Calculated properties

ordered In<sub>0.5</sub>Al<sub>0.5</sub>Sb [R3m] by r2SCAN -> volume per atom 32.2 Å3/atom